DFT results

crystal & space group & system & theory & result \\
\hline
Hf2RhZn & P4/mmm & (110)-oriented surface, 7.0 Å film & DFT-r2SCAN & average nearest-neighbor distance 2.756 Å; geometric slab thickness excluding atomic radii 4.971 Å; shortest interatomic distance 2.641 Å \\
Mg5SSe4 & Immm & (010) surface, 8.1 Å film & DFT-HSE06 & average nearest-neighbor distance 2.640 Å; geometric slab thickness excluding atomic radii 5.657 Å; shortest interatomic distance 2.520 Å \\
Zr5RuCo4 & P4/mmm & (110)-oriented surface, 9.0 Å film & DFT-r2SCAN & average nearest-neighbor distance 2.664 Å; geometric slab thickness excluding atomic radii 6.987 Å; shortest interatomic distance 2.562 Å \\
Y3Pt2Ga4 & C2/m & (001)-oriented surface, 15.4 Å film & DFT-r2SCAN & average nearest-neighbor distance 2.690 Å; geometric slab thickness excluding atomic radii 13.99 Å; shortest interatomic distance 2.516 Å \\
AuAg3 & C2/m & (010)-oriented surface, 8.6 Å film & DFT-r2SCAN & average nearest-neighbor distance 2.822 Å; geometric slab thickness excluding atomic radii 7.105 Å; shortest interatomic distance 2.808 Å \\
BeZnTe2 & - & (010)-oriented film, about 8 Å thick ({11-20} on the underlying hexagonal axes), with S for the outermost Te & DFT-PBEsol & average nearest-neighbor distance 2.278 Å; thickness t measured between outermost atomic centres 6.212 Å; substituent–host nearest-neighbor distance in the film 1.993 Å \\
NiCu3 & P-6m2 & (11-20)-oriented surface, 5.0 Å film & DFT-PBEsol & average nearest-neighbor distance 2.398 Å; geometric slab thickness excluding atomic radii 3.593 Å; shortest interatomic distance 2.344 Å \\
1T-titanium(IV) telluride & - & ultrathin sheet, 1 layer & r²SCAN+D3(BJ) & average nearest-neighbor distance 2.769 Å; thickness t measured between outermost atomic centres 3.438 Å; unit-cell edge length a 3.760 Å \\
HfTiBi & Pnma & (010)-oriented surface, 7.6 Å film & DFT-r2SCAN & average nearest-neighbor distance 2.828 Å; geometric slab thickness excluding atomic radii 6.481 Å; shortest interatomic distance 2.751 Å \\
ScIn2N3 & P3m1 & (11-20) surface, 5.2 Å film & DFT-r2SCAN & average nearest-neighbor distance 2.063 Å; geometric slab thickness excluding atomic radii 3.700 Å; shortest interatomic distance 1.990 Å \\
ordered GaP0.2Sb0.8 & Imm2 & (010)-oriented surface, 10.6 Å film & DFT-HSE06 & average nearest-neighbor distance 2.532 Å; geometric slab thickness excluding atomic radii 8.870 Å; shortest interatomic distance 2.403 Å \\
Au5Ag & P-62m & (10-10)-oriented surface, 12.9 Å film & DFT-r2SCAN & average nearest-neighbor distance 2.797 Å; geometric slab thickness excluding atomic radii 11.33 Å; shortest interatomic distance 2.728 Å \\